Computed values

* Hf<sub>2</sub>BiN in R3m: PBEsol DOS within ~0.2 eV of E<sub>F</sub> 0.499 states/eV per atom, mean Fermi velocity ⟨v<sub>F</sub>⟩ 5.377 10⁵ m/s
* In<sub>6</sub>S<sub>7</sub> (hexaindium heptasulfide) in P2<sub>1</sub>/m, (001) plane strained biaxially by +1.5%, remaining dimensions unchanged: r²SCAN strain energy per atom 3.471 meV per atom, average of the two in-plane principal stresses (tension taken as positive) 1.646 GPa